First-principles data

When gaudefroyite (Ca₄Mn₃O₃(BO₃)₃(CO₃)) is calculated with r2SCAN+U, the average electron effective mass is 3.90 mₑ.

We ran r2SCAN on Zn₇Al₆ (space group R3̄m, #166) and found that its absorptive part of the interband relative permittivity at 3 eV is 6.1 and its absorptive part of the interband relative permittivity at 5 eV is 1.3.